DFT results

* amorphous SiO2 surface with an OH density of 4.1 nm⁻², bis(ethylcyclopentadienyl)ruthenium adsorbed on a full inhibitor layer of hexamethyldisilazane (bound by SiMe3(NHSiMe3) + H* → SiC3H9* + SiC3H11N; 2.8 per nm²), 1.45 nm² cell: transition-state theory on r2SCAN+rVV10 (remark: not checked against measurements; one patch of a glass that a learned potential made; the slab has a lower form; with estimated vibrations) log10 k_des (k_des in s⁻¹) for desorption of the intact molecule at 150 °C 12.3
* clean copper (111) surface, trichloro(cyclopentadienyl)hafnium adsorbed on a full inhibitor layer of butanethiol (bound by BuSH → C4H9S* + ½ H2; 6.1 per nm²), less one molecule per cell,, 1.48 nm² cell: transition-state theory on r2SCAN+rVV10 (remark: not checked against measurements; with estimated vibrations) log10 k_des (k_des in s⁻¹) for desorption of the intact molecule at 150 °C 12.2
* TiN(111), with a full layer of F in the places of the next N, bis(cyclopentadienyl)ruthenium adsorbed, 0.93 nm² cell: transition-state theory on rev-vdW-DF2//r2SCAN+rVV10 (remark: not checked against measurements) log10 k_des (k_des in s⁻¹) for desorption of the intact molecule at 150 °C 12.6
* clean ruthenium (0001) surface, tetrakis(ethylmethylamido)hafnium adsorbed on a full inhibitor layer of 3-hexyne (bound by hexyne → C6H9* + ½ H2; 3.2 per nm²), 1.57 nm² cell: transition-state theory on optB88-vdW//r2SCAN+rVV10 (remark: not checked against measurements; with estimated vibrations) log10 k_des (k_des in s⁻¹) for desorption of the intact molecule at 150 °C 9.1, log10 k_des (k_des in s⁻¹) for desorption of the intact molecule at 250 °C 11.3, log10 k_des (k_des in s⁻¹) for desorption of the intact molecule at 350 °C 12.8
* a-Si3N4 slab terminated by NH2 (4.3 nm⁻²) and NH (4.3 nm⁻²), (cyclopentadienyl)trimethoxohafnium adsorbed on a full inhibitor layer of acetylacetone (enol) (bound by Hacac + NH2* → C5H7O2* + NH3; 3.4 per nm²), less one molecule per cell,, 1.16 nm² cell: transition-state theory on optB88-vdW//r2SCAN+rVV10 (remark: not checked against measurements; one patch of a glass that a learned potential made; the slab has a lower form; with estimated vibrations) log10 k_des (k_des in s⁻¹) for desorption of the intact molecule at 150 °C 11.8